Simulation summary

Task: estimate the DFT-r2SCAN result for the (110) surface of PbSe2 (Pa-3) (5.1 Å film).
Answer: γ_surf 0.2 J/m²

Q: What does DFT-HSE06 give for the (100) surface of Fe2Pd3Ni (C2/m) (15.8 Å film) (remark: doubtful: it includes the strain energy of another functional's geometry)?
A: The γ_surf is 1.7 J/m².

Task: estimate the DFT-HSE06 result for the (11-20) face of trigonal Ba-Pd-Zn compound Ba6Pd2Zn (P-31m) (15.7 Å thick) (remark: doubtful: it includes the strain energy of another functional's geometry).
Answer: γ_surf 0.4 J/m²

Q: What does optB88-vdW give for the (1 0 0) face of tetragonal hafnium palladium germanide Hf2PdGe2 (P4/mbm) (13.1 Å thick) (remark: doubtful: it includes the strain energy of another functional's geometry)?
A: The γ_surf is 1.8 J/m².

Q: What does SevenNet-0 (machine-learned potential) give for the (010) surface of SrAu3Sn3 (Pmmn) (11.2 Å film)?
A: The γ_surf is 0.5 J/m².

Q: What does BEEF-vdW give for the (0 1 0) face of orthorhombic lead cadmium tin telluride PbCdSnTe3 (Imm2) (12.6 Å thick) (remark: doubtful: it includes the strain energy of another functional's geometry)?
A: The γ_surf is 0.2 J/m².

Task: estimate the DFT-r2SCAN result for the (11-20) face of hexagonal Ba2Zn2SiSn (P-6m2) (9.0 Å thick).
Answer: γ_surf 0.7 J/m²

Task: estimate the DFT-r2SCAN result for the (10-10) face of rhombohedral calcium carbide CaC6 (R-3m) (3.7 Å thick).
Answer: γ_surf 2.1 J/m²

Task: estimate the HISS result for the (0 0 1) face of tetragonal cesium lithium chloride CsLiCl2 (P4/nmm) (9.4 Å thick) (remark: doubtful: it includes the strain energy of another functional's geometry).
Answer: γ_surf 0.1 J/m²

Task: estimate the SevenNet-l3i5 (machine-learned potential) result for the (11-20) face of hexagonal lanthanum gold arsenide LaAuAs (P6_3/mmc) (4.4 Å thick).
Answer: γ_surf 0.7 J/m²

Task: estimate the PET-OMat-S (machine-learned potential) result for the (1 1 0) face of tetragonal Sc-V-Fe compound ScVFe2 (P4/mmm) (4.1 Å thick).
Answer: γ_surf 1.8 J/m²

Q: What does MACE-MPA-0 (machine-learned potential) give for the (11-20) face of trigonal Mn-Cu-Al compound MnCu3Al6 (P3m1) (6.1 Å thick)?
A: The γ_surf is 1.2 J/m².